DFT results

monoclinic HfO2 [P21/c, No. 14], Mo on the Hf site (MoHf), charge -2, spin 1, about C1 symmetry, nucleus: Mo with 6 O at 2.06 to 2.36 Å, part of the defect and with the most spin; HSE06 (remark: this charge is never the stable one); Voronoi spin population of the atom: 1.794 electrons; integrated s spin density inside the atomic PAW sphere: 0.005 electrons; integrated p spin density inside the atomic PAW sphere: -0.003 electrons; integrated d spin density inside the atomic PAW sphere: 1.575 electrons; f-orbital spin population in the atom's PAW sphere: 0.001 electrons